r²SCAN-D4//PBE0-D3(BJ) run on gas-phase reaction IrCp(CO)(CNMe) → IrCp(CNMe) + CO, CNMe: methyl isocyanide (remark: not checked against measurements; a ground state's spin is unsure) finished: bond-breaking enthalpy at 298 K = 307.7 kJ mol⁻¹
r²SCAN ΔSCF on r²SCAN+rVV10 geometries run on bare α-Al2O3 (0001) substrate, O atom (bonded to C, and to Al of the surface; one of 2 alike) of intact adsorbed CoCp(CO)2, at a coverage of 0.73/nm² (remark: not checked against measurements) finished: initial-state part of the O 1s shift (relative to O bonded to C in gaseous CoCp(CO)2) = 1.71 eV
ωB97X-D3(BJ) run on gaseous Zr(NEt2)2⁻, doublet, anion of: bis(diethylamido)zirconium finished: centre-to-ligand Zr–N distance = 2.073 Å, N–Zr–N angle = 131 °
collision-limit rate theory on PW6B95-D3(BJ)//ωB97X-D3(BJ) run on exchange reaction Zn(CH3)2(g) + AlH3(g) → ZnH(CH3)(g) + AlH2(CH3)(g) (remark: not checked against measurements; no saddle was found, and the real rate may be far lower) finished: log10 of the upper-bound bimolecular rate constant in cm³/(molecule·s) at 100 °C (high-pressure limit) = -9.3, log10 of the upper-bound bimolecular rate constant in cm³/(molecule·s) at 200 °C (high-pressure limit) = -9.3, log10 of the upper-bound bimolecular rate constant in cm³/(molecule·s) at 300 °C (high-pressure limit) = -9.2, log10 of the upper-bound bimolecular rate constant in cm³/(molecule·s) at 400 °C (high-pressure limit) = -9.2
DD-RSH-CAM run on GaAl7N8 in Cm, Ga-site Ru (RuGa), chemically ordered alloy finished: ZPL energy for hole capture by the 0 charge state = 3.20 eV, relaxation energy for hole capture in charge state 0 = 0.77 eV, mean phonon energy of the q → q + 1 hole-capture transition with q = 0 = 83 meV, lower bound on the Huang–Rhys factor S for hole capture in charge state 0 = 9.3, classical barrier ΔE_b for non-radiative hole capture in the 0 charge state = 1.91 eV, emission peak energy for radiative hole capture in charge state 0 = 2.43 eV
transition-state theory with Eckart tunneling on r²SCAN-D4//ωB97X-D3(BJ) run on the gas-phase ligand exchange MoO2Cl2 + Zn(C2H5)2 → MoO2(C2H5)Cl + Zn(C2H5)Cl (remark: not checked against measurements) finished: log10 of the bimolecular rate constant in cm³/(molecule·s) at 100 °C (high-pressure limit) = -15.8, log10 of the bimolecular rate constant in cm³/(molecule·s) at 200 °C (high-pressure limit) = -15.8, log10 of the bimolecular rate constant in cm³/(molecule·s) at 300 °C (high-pressure limit) = -15.8, log10 of the bimolecular rate constant in cm³/(molecule·s) at 400 °C (high-pressure limit) = -15.8
rev-vdW-DF2//r²SCAN+rVV10 run on wz-CoO(0001) with 5.7 bridging OH nm⁻², as a model of the native oxide on cobalt, reaction MoCl5 → MoCl5* (between the inhibitors) at a full inhibitor layer of acetic acid (bound by AcOH + OH* → C2H3O2* + H2O; 5.7 per nm²), less one molecule per cell,, lateral cell area: 1.40 nm² (remark: not checked against measurements; its electronic state is in doubt; this method nearly closes the oxide's gap) finished: energy of the adsorbed products relative to the separated reactants = -1.79 eV
r²SCAN run on body-centered cubic molybdenum, vacancy-mediated Si diffusion on the Mo sublattice, path: the lowest for long-range travel finished: activation barrier for hopping = 1.43 eV
binary-encounter-Bethe (BEB) theory on Hartree-Fock orbitals with an ωB97M-V threshold run on gaseous SnH3(NEt2), name: (diethylamido)trihydridotin (remark: not checked against measurements) finished: total cross section for ionization by electron impact at 50 eV = 17.1 Å², total cross section for ionization by electron impact at 70 eV = 18.0 Å², total cross section for ionization by electron impact at 100 eV = 17.3 Å², total cross section for ionization by electron impact at 200 eV = 13.5 Å², total cross section for ionization by electron impact at 500 eV = 7.77 Å², total cross section for ionization by electron impact at 1000 eV = 4.68 Å²
HSE run on interstitial hydrogen in amorphous In2O3, averaged across sites (remark: a learned potential made the glass; not checked against measurements; the RPA puts such levels lower in energy) finished: thermodynamic transition level (+1/-1) below E_C (only the hydride considered at q = -1) = -1.44 eV
harmonic transition-state theory on RPBE//rev-vdW-DF2 run on reaction AlCpI* → AlI* + (Cp)* on Al-terminated Al3Ti(110) finished: base-10 logarithm of the forward reaction rate constant in s⁻¹ at 200 °C = 6.9, base-10 logarithm of the forward reaction rate constant in s⁻¹ at 300 °C = 7.9, base-10 logarithm of the forward reaction rate constant in s⁻¹ at 400 °C = 8.7, lg(k_rev/s⁻¹) at 300 °C, site-normalised, unit coverages = 9.4
LDA run on GaN (wurtzite), Sc content 20.8% of cation sites, 0 GPa, one Ga38Sc10N48 quasirandom supercell, lowest of the unconstrained ferroelectric switching paths found, 48 formula units (remark: not checked against measurements) finished: ferroelectric switching barrier = 97.6 meV per formula unit
transition-state theory on optB88-vdW//r²SCAN+rVV10 run on amorphous Si3N4 with 4.3 NH2 and 4.3 NH per nm², Mo(CO)6 adsorbed on a full inhibitor layer of butyltrihydroxysilane (bound by Si(nBu)(OH)3 + NH2* → SiC4H11O3* + NH3; 3.4 per nm²), 1.16 nm² cell, gas at 10 Pa (remark: not checked against measurements; one patch of a glass that a learned potential made; the slab has a lower form; with estimated vibrations) finished: common logarithm of the fraction of sites occupied by the intact molecule at equilibrium at 250 °C, disregarding reactions = -6.7
HSE06 + Boltzmann transport with a constant mean free path run on Zr5Sn3P in P6_3/mcm, r2SCAN-relaxed structure (remark: not checked against measurements) finished: transverse Lorentz-force magnetoresistance Δρ/ρ (mean over three axes, B × MFP = 100 T nm) = 4.7 %, transverse Lorentz-force magnetoresistance Δρ/ρ (mean over three axes, B × MFP = 1000 T nm) = 95 %, orbital magnetoresistance with field parallel to current (average of three axes, B times mean free path = 100 T nm) = 2.2 %, orbital magnetoresistance with field parallel to current (average of three axes, B times mean free path = 1000 T nm) = 27 %
r²SCAN-D4//ωB97X-D3(BJ) run on gas-phase DI channel e⁻ + (SiH3)2O → 2e⁻ + SiH2(OSiH3)⁺ + H (remark: not checked against measurements) finished: E_th (thermochemical, 0 K) = 11.01 eV
rev-vdW-DF2 run on *COH → *CO + *H on CoSi2(111) (Si-terminated) finished: d(O–H) at the transition state for the bond being cleaved = 1.27 Å, imaginary frequency of the transition state (magnitude, rigid slab) = 1475 1/cm, Bader charge on the adsorbate in the transition state (net) = -0.79 e, zero-point energy correction to the forward activation energy = -0.18 eV
r²SCAN+rVV10 run on NH2 on the fully Si–H terminated Si(110) surface, coverage 0.80 per nm², reacted: NH3 (with H from the surface, on Si) (remark: not checked against measurements; electrons probably enter the slab's conduction band, so it's sensitive to the cell and method; other products may be lower) finished: energy of reactive adsorption from the gas phase, negative for exothermic adsorption = -1.66 eV
one-shot HSE06 on r²SCAN+rVV10 orbitals and geometries run on a free-standing (011) film of 8 cation layers cut from monoclinic (P21/c) HfO2, with 2 × (O replaced by 2 F) on each face per 37 Å² cell (remark: not checked against measurements; the k-mesh can miss a band edge) finished: depth of the bulk conduction band minimum below the mean vacuum level of the two faces = 4.74 eV
harmonic transition-state theory on rev-vdW-DF2 run on *AlH2(CH3) → *AlH(CH3) + *H on Al3Ta(110) (Al-terminated) (remark: this method missed its lab check on barriers) finished: base-10 logarithm of the forward reaction rate constant in s⁻¹ at 200 °C = 6.4, base-10 logarithm of the forward reaction rate constant in s⁻¹ at 300 °C = 7.8, base-10 logarithm of the forward reaction rate constant in s⁻¹ at 400 °C = 8.7, base-10 logarithm of the reactive sticking coefficient at 300 °C = 0.0
r²SCAN run on a-In–Ga–Zn–O with cation ratio In:Ga:Zn = 2:1:1, Zn atom (bonded to 4 O; 3.81 Å from the defect) at interstitial H (charge -1; as H on metal; nearest metals Zn at 1.6 Å, In at 2.1 Å, Ga at 2.7 Å, Zn at 2.8 Å and In at 3.2 Å) (remark: such values missed their lab check; a learned potential made the glass; usually not the lowest form at this charge) finished: C_Q (e²qQ/h) of ⁶⁷Zn = -38.2 MHz, quadrupolar asymmetry = 0.13
r²SCAN+rVV10 run on YF3 (010), reaction Y(acac)* + 2 F* → Y vacancy + YF2(acac)(g) at a top Y atom (originally bonded to 8 F), lateral cell area of 1.66 nm² (remark: not checked against measurements) finished: E_des(etch product) = 5.83 eV
ωB97M-V//ωB97X-D3(BJ) run on gaseous Rh(CH3O)Cl2 finished: ground-state spin multiplicity = 1
PBE0-D3(BJ)//ωB97X-D3(BJ) run on the gas-phase dissociation Rh(iPr-amd)(CO)2 → Rh(iPr-amd)(CO) + CO, iPr-amd: N,N'-diisopropylacetamidinato (remark: not checked against measurements) finished: bond strength (BDE, 0 K) = 2.33 eV
ωB97X-D3(BJ) run on gas-phase silylation reaction NbCl5 + SiHCl3 → Nb(SiCl3)Cl4 + HCl finished: Δ‡S at 298 K and 1 bar (singlet PES, referenced to separated reactants) = -175.8 J/(mol K), zero-point energy correction to the activation enthalpy from separated reactants (singlet pathway) = -5.3 kJ mol⁻¹